First-principles data

B_Si–H complex near the Si(001)/HfO2 interface, in the silicon, 8.6 Å away from interface 1 with HfO2, top (001) face by HSE06 (remark: one site in one model; this method missed its lab check) -> isotropic HFCC (29Si) of the atom with the largest spin population, charge state -1 -176.4 MHz
O vacancy with added 2 H near the interface of SiO2 on the polar faces of 4H-SiC (model 3), in a-SiO2 0.8 Å from interface 1, the Si-face 4H-SiC(0001)/a-SiO2 interface by HSE06 (remark: one site in one model; this method missed its lab check) -> isotropic HFCC (29Si) of the atom with the largest spin population, charge state +1 -620.0 MHz
O vacancy near the interface of SiO2 on Si3N4 (model 2), 3.2 Å from interface 1 in a-SiO2, coordinated by 2 Si by HSE06 (remark: one site in one model; this method missed its lab check) -> isotropic HFCC (29Si) of the atom with the largest spin population, charge state +1 -494.7 MHz
N on Si's site with added H near the interface of Si3N4 on Si(001), 9.0 Å into the Si from interface 2 by HSE06 (remark: one site in one model; this method missed its lab check) -> isotropic HFCC (29Si) of the atom with the largest spin population, charge state +1 -95.1 MHz
an O vacancy with added 2 F near the interface of Si4O5N2 on Si(001), 0.6 Å into the Si from interface 2 by HSE06 (remark: one site in one model; this method missed its lab check) -> isotropic HFCC (29Si) of the atom with the largest spin population, charge state +1 -173.0 MHz
N on Si's site with added H near the interface of SiO2 on Si0.75Ge0.25(001) strained to Si, 2.4 angstroms inside the Si0.75Ge0.25 from interface 1 by HSE06 (remark: one site in one model; this method missed its lab check) -> isotropic HFCC (29Si) of the atom with the largest spin population, charge state +1 -131.9 MHz
O vacancy with added H and F near the interface of monoclinic HfO2(001) on amorphous SiO2, m-HfO2 side of interface 1, defect-interface separation 0.2 Å by HSE06 (remark: one site in one model; this method missed its lab check) -> isotropic HFCC (29Si) of the atom with the largest spin population, charge state +1 -1394.7 MHz
silicon vacancy near the interface of SiO2 with the (001) surface of relaxed Si0.5Ge0.5, distance into Si0.5Ge0.5 from interface 2: 8.9 Å, first coordination shell of 2 Ge and 2 Si by HSE06 (remark: one site in one model; this method missed its lab check) -> isotropic HFCC (29Si) of the atom with the largest spin population, charge state -3 -411.8 MHz